Computed values

[rev-vdW-DF2] the reaction CO2* → CO* + O* on Si-terminated hexagonal MoSi2(10-11): d_TS(C-O), breaking bond = 2.58 Å, abs(ν_imag) at the TS, rigid slab = 18 1/cm, net adsorbate charge at the transition state from Bader analysis = -1.81 e, zero-point vibrational energy correction to the forward reaction barrier = -0.07 eV
[rev-vdW-DF2] breakdown of COOH already adsorbed on molybdenum (111) into CO* and OH*: d_TS(C-O), breaking bond = 1.78 Å, abs(ν_imag) at the TS, rigid slab = 364 1/cm, net adsorbate charge at the transition state from Bader analysis = -0.99 e, zero-point vibrational energy correction to the forward reaction barrier = -0.06 eV
[rev-vdW-DF2] CH3O(ads) → CH3(ads) + O(ads) on CoAl(110) with mixed Al/Co termination: d_TS(C-O), breaking bond = 1.88 Å, abs(ν_imag) at the TS, rigid slab = 605 1/cm, net adsorbate charge at the transition state from Bader analysis = -0.95 e, zero-point vibrational energy correction to the forward reaction barrier = -0.11 eV
[rev-vdW-DF2] CH3OH_ads → CH3_ads + OH_ads on Mo2N(001) (β phase, Mo/N surface termination): d_TS(C-O), breaking bond = 2.07 Å, abs(ν_imag) at the TS, rigid slab = 502 1/cm, net adsorbate charge at the transition state from Bader analysis = -0.41 e, zero-point vibrational energy correction to the forward reaction barrier = -0.16 eV
[rev-vdW-DF2] O-transfer step from adsorbed CF₃C(O)CC(O)CF(O)O to the Cu(111) surface, CF₃C(O)CC(O)CF(O)O* → CF₃C(O)CC(O)CFO* + O*: d_TS(C-O), breaking bond = 1.79 Å, abs(ν_imag) at the TS, rigid slab = 264 1/cm, net adsorbate charge at the transition state from Bader analysis = -2.02 e, zero-point vibrational energy correction to the forward reaction barrier = -0.02 eV
[rev-vdW-DF2] elementary step COH* + * → OH* + C* on W(110): d_TS(C-O), breaking bond = 1.85 Å, abs(ν_imag) at the TS, rigid slab = 421 1/cm, net adsorbate charge at the transition state from Bader analysis = -1.32 e, zero-point vibrational energy correction to the forward reaction barrier = -0.04 eV
[rev-vdW-DF2] the reaction cyclo[C(CH2CH3)(O)CHCHCHCH]* → (EtCp)* + O* on Ru(10-15): d_TS(C-O), breaking bond = 1.82 Å, abs(ν_imag) at the TS, rigid slab = 313 1/cm, net adsorbate charge at the transition state from Bader analysis = -0.91 e, zero-point vibrational energy correction to the forward reaction barrier = -0.05 eV
[rev-vdW-DF2] fragmentation CH3OH(a) → CH3(a) + OH(a) on (10-11)-oriented ε-TaN with nitrogen termination: d_TS(C-O), breaking bond = 1.97 Å, abs(ν_imag) at the TS, rigid slab = 430 1/cm, net adsorbate charge at the transition state from Bader analysis = -0.37 e, zero-point vibrational energy correction to the forward reaction barrier = -0.14 eV
[rev-vdW-DF2] reaction CO* → C* + O* on Ni-terminated δ-Ni2Si(100) (axes b < a < c) (remark: the surface itself rearranges; a much lower path may exist): d_TS(C-O), breaking bond = 1.96 Å, abs(ν_imag) at the TS, rigid slab = 278 1/cm, net adsorbate charge at the transition state from Bader analysis = -2.12 e, zero-point vibrational energy correction to the forward reaction barrier = -0.05 eV
[rev-vdW-DF2] the reaction CHCCCH2CHCO* → CHCCCH2CHC* + O* on Rh(211): d_TS(C-O), breaking bond = 1.90 Å, abs(ν_imag) at the TS, rigid slab = 443 1/cm, net adsorbate charge at the transition state from Bader analysis = -1.22 e, zero-point vibrational energy correction to the forward reaction barrier = -0.01 eV
[rev-vdW-DF2] the reaction CH3OH* → CH3* + OH* on Al-terminated γ-TiAl(110) (remark: the program warned about an electronic state): d_TS(C-O), breaking bond = 2.02 Å, abs(ν_imag) at the TS, rigid slab = 510 1/cm, net adsorbate charge at the transition state from Bader analysis = -0.66 e, zero-point vibrational energy correction to the forward reaction barrier = -0.15 eV
[rev-vdW-DF2] reaction CF3C(O)2CHC(CF3)O* → hfac* + O* on Ir(211), hfac: hexafluoroacetylacetonate: d_TS(C-O), breaking bond = 2.00 Å, abs(ν_imag) at the TS, rigid slab = 195 1/cm, net adsorbate charge at the transition state from Bader analysis = -1.45 e, zero-point vibrational energy correction to the forward reaction barrier = -0.03 eV
[rev-vdW-DF2] surface reaction CH2OH_ads → CH2_ads + OH_ads on TaSi2(10-12), Si termination: d_TS(C-O), breaking bond = 1.84 Å, abs(ν_imag) at the TS, rigid slab = 364 1/cm, net adsorbate charge at the transition state from Bader analysis = -0.85 e, zero-point vibrational energy correction to the forward reaction barrier = -0.08 eV
[rev-vdW-DF2] surface reaction CHOH_ads → CH_ads + OH_ads on CoSi2(111), Si termination: d_TS(C-O), breaking bond = 1.92 Å, abs(ν_imag) at the TS, rigid slab = 323 1/cm, net adsorbate charge at the transition state from Bader analysis = -1.29 e, zero-point vibrational energy correction to the forward reaction barrier = -0.07 eV
[rev-vdW-DF2] the reaction HCO* → CH* + O* on N/Ti-terminated TiN(100): d_TS(C-O), breaking bond = 1.99 Å, abs(ν_imag) at the TS, rigid slab = 316 1/cm, net adsorbate charge at the transition state from Bader analysis = -0.66 e, zero-point vibrational energy correction to the forward reaction barrier = -0.05 eV